- polar orthorhombic HfO2 (Pca21), Mg replacing Hf paired with Mg replacing Hf, charge -1, spin 1/2, about C1 symmetry, nucleus: Hf with 7 O at 2.04 to 2.50 Å, 3.25 Å from the atom with the most spin: HSE06 hybrid DFT (remark: this charge is never the stable one; the electron may be partly the host's own) Voronoi spin population of the atom 0.005 electrons, l = 1 component of the spin population in the atom's PAW sphere 0.001 electrons, d-projected spin magnetization within the atom's PAW sphere 0.002 electrons